Computed values

Task: estimate the r2SCAN result for Pd2Pt3Rh (P4/mmm).
Answer: shortest Rh–Pt bond length 2.73 Å, Pd–Pd nearest-neighbor distance 2.75 Å and Pt–Pt nearest-neighbor distance 2.75 Å

Q: What does r²SCAN+rVV10 give for K2BaCdBi2 (Pmc21)?
A: The shortest Cd–Bi bond length is 3.05 Å, the shortest K–Bi bond length is 3.41 Å and the shortest Ba–Bi bond length is 3.52 Å.

Task: estimate the r²SCAN+U result for Na2BaFeV2O8 (C2/m).
Answer: shortest V–O bond length 1.69 Å, shortest Fe–O bond length 2.08 Å, shortest Na–O bond length 2.30 Å and shortest Ba–O bond length 2.76 Å

Q: What does r2SCAN give for AsBiCuO5 (P-1)?
A: The shortest As–O bond length is 1.68 Å, the shortest Cu–O bond length is 1.94 Å and the shortest Bi–O bond length is 2.13 Å.

Task: estimate the r2SCAN result for Zr2Zn3 (Fdd2).
Answer: Zn–Zn nearest-neighbor distance 2.48 Å and shortest Zr–Zn bond length 2.81 Å

Q: What does r²SCAN+rVV10 give for AgTe6W6 (C2/m)?
A: The W–W nearest-neighbor distance is 2.64 Å, the shortest W–Te bond length is 2.83 Å and the shortest Ag–Te bond length is 2.89 Å.

Task: estimate the r²SCAN+rVV10 result for Cs3Ac2US6 (C2/m).
Answer: shortest U–S bond length 2.87 Å, shortest Ac–S bond length 3.00 Å and shortest Cs–S bond length 3.51 Å

Q: What does r²SCAN+U give for CaYFe2O6 (Pmn21)?
A: The shortest Fe–O bond length is 1.93 Å, the shortest Y–O bond length is 2.28 Å and the shortest Ca–O bond length is 2.31 Å.

Q: What does r²SCAN+rVV10 give for Cl6CsCu2Rb2 (C2/m)?
A: The shortest Cu–Cl bond length is 2.20 Å, the shortest Rb–Cl bond length is 3.25 Å and the shortest Cs–Cl bond length is 3.46 Å.

Task: estimate the r2SCAN result for Cd3LiO4Rb (Cm).
Answer: shortest Li–O bond length 1.95 Å, shortest Cd–O bond length 2.14 Å and shortest Rb–O bond length 2.90 Å

Q: What does r2SCAN give for CuMgPdSn (F-43m)?
A: The shortest Cu–Sn bond length is 2.77 Å, the shortest Mg–Pd bond length is 2.77 Å and the shortest Pd–Sn bond length is 2.77 Å.

Q: What does r²SCAN+rVV10 give for C20H40N4P2 (P-1)?
A: The shortest C–H bond length is 1.08 Å, the shortest C–N bond length is 1.41 Å and the shortest P–N bond length is 1.74 Å.

Q: What does r2SCAN give for Pt6SnTe2 (I4mm)?
A: The shortest Pt–Te bond length is 2.53 Å, the shortest Pt–Sn bond length is 2.81 Å and the Pt–Pt nearest-neighbor distance is 2.84 Å.

Q: What does r²SCAN+rVV10 give for C28H22N2O18Sm2 (P-1)?
A: The shortest H–O bond length is 0.97 Å, the shortest H–C bond length is 1.08 Å, the shortest C–O bond length is 1.24 Å, the C–C nearest-neighbor distance is 1.36 Å, the shortest N–C bond length is 1.36 Å and the shortest Sm–O bond length is 2.39 Å.

Q: What does r²SCAN+rVV10 give for Bi2FrMg4Sb (P4/mmm)?
A: The shortest Mg–Bi bond length is 2.88 Å, the shortest Mg–Sb bond length is 3.00 Å and the shortest Fr–Bi bond length is 4.11 Å.

Task: estimate the r2SCAN result for Ba6CuAg (P-31c).
Answer: shortest Ba–Cu bond length 3.24 Å and shortest Ba–Ag bond length 3.34 Å